Simulation summary

| Crystal | Symmetry | Case | Theory | dNN(Ir–P) at q = +2 [Å] | Displacement of Ir from the lattice site in charge state +2 [Å] | dNN(Ir–P) at q = +1 [Å] | Displacement of Ir from the lattice site in charge state +1 [Å] | dNN(Ir–P) at q = 0 [Å] | Displacement of Ir from the lattice site in charge state 0 [Å] |
|---|---|---|---|---|---|---|---|---|---|
| ordered In0.25Al0.75P | P-43m | Ir-for-In substitution (Ir_In), chemically ordered alloy | hybrid DFT (HSE06) | 2.27 | 0.02 | 2.29 | 0.07 | 2.32 | 0.01 |